DFT results

Formula  System  Method  Remark  pre-reaction complex (PRC) formation energy from the free gas molecule and the empty glass host [eV]
a-SiCN:H with 39 at.% H (modeled as Si36N22C28H54)  reaction Si-H + H2 → Si-H + H2 of one molecule with one Si-H bond, at one 1.49 Å bond picked for a low transition state, with the attacked Si bonded to 1 H, 2 N and 1 C, and the leaving H to 1 Si  PBE0-D3(BJ) on r2SCAN+rVV10 geometries  not checked against measurements; the glass is a bond-switching model  -0.14